[ωB97M-V//ωB97X-D3(BJ)] gaseous Mg(tBu)Cl, name: (tert-butyl)chloromagnesium: contribution of magnesium 3s atomic orbitals to the molecular orbital holding the excess electron in the relaxed anion = 51 %, contribution of carbon 2p atomic orbitals to the molecular orbital holding the excess electron in the relaxed anion = 10 %, proportion of the added electron's orbital lying outside the occupied shells of the free atoms at the optimized anion geometry = 28 %, r_rms (added-electron orbital, anion at its optimized geometry) = 2.6 Å
[ωB97M-V//ωB97X-D3(BJ)] gaseous MgCl(NHMe), name: chloro(methylamido)magnesium: contribution of magnesium 3s atomic orbitals to the molecular orbital holding the excess electron in the relaxed anion = 58 %, contribution of chlorine 3p atomic orbitals to the molecular orbital holding the excess electron in the relaxed anion = 5 %, proportion of the added electron's orbital lying outside the occupied shells of the free atoms at the optimized anion geometry = 29 %, r_rms (added-electron orbital, anion at its optimized geometry) = 2.5 Å
[ωB97M-V//ωB97X-D3(BJ)] gaseous Mg(O2CH)2, name: bis(formato)magnesium (remark: the ion is at best metastable): contribution of magnesium 3s atomic orbitals to the molecular orbital holding the excess electron in the relaxed anion = 54 %, contribution of oxygen 2p atomic orbitals to the molecular orbital holding the excess electron in the relaxed anion = 6 %, proportion of the added electron's orbital lying outside the occupied shells of the free atoms at the optimized anion geometry = 36 %, r_rms (added-electron orbital, anion at its optimized geometry) = 2.5 Å
[ωB97M-V//ωB97X-D3(BJ)] gaseous Mg(NHMe)2, name: bis(methylamido)magnesium: contribution of magnesium 3s atomic orbitals to the molecular orbital holding the excess electron in the relaxed anion = 50 %, contribution of nitrogen 2s atomic orbitals to the molecular orbital holding the excess electron in the relaxed anion = 6 %, contribution of nitrogen 2p atomic orbitals to the molecular orbital holding the excess electron in the relaxed anion = 4 %, proportion of the added electron's orbital lying outside the occupied shells of the free atoms at the optimized anion geometry = 37 %, r_rms (added-electron orbital, anion at its optimized geometry) = 2.8 Å
[ωB97M-V//ωB97X-D3(BJ)] gaseous Mg(vinyl)2, name: divinylmagnesium: contribution of magnesium 3s atomic orbitals to the molecular orbital holding the excess electron in the relaxed anion = 45 %, contribution of carbon 2p atomic orbitals to the molecular orbital holding the excess electron in the relaxed anion = 9 %, contribution of carbon 2s atomic orbitals to the molecular orbital holding the excess electron in the relaxed anion = 7 %, proportion of the added electron's orbital lying outside the occupied shells of the free atoms at the optimized anion geometry = 38 %, r_rms (added-electron orbital, anion at its optimized geometry) = 2.7 Å
[ωB97M-V//ωB97X-D3(BJ)] gaseous MgCl(SMe), name: chloro(methanethiolato)magnesium: contribution of magnesium 3s atomic orbitals to the molecular orbital holding the excess electron in the relaxed anion = 58 %, contribution of sulfur 3p atomic orbitals to the molecular orbital holding the excess electron in the relaxed anion = 8 %, contribution of chlorine 3p atomic orbitals to the molecular orbital holding the excess electron in the relaxed anion = 5 %, proportion of the added electron's orbital lying outside the occupied shells of the free atoms at the optimized anion geometry = 25 %, r_rms (added-electron orbital, anion at its optimized geometry) = 2.4 Å
[ωB97M-V//ωB97X-D3(BJ)] gaseous Mg(OMe), name: methoxomagnesium: contribution of magnesium 3s atomic orbitals to the molecular orbital holding the excess electron in the relaxed anion = 82 %, proportion of the added electron's orbital lying outside the occupied shells of the free atoms at the optimized anion geometry = 13 %, r_rms (added-electron orbital, anion at its optimized geometry) = 2.3 Å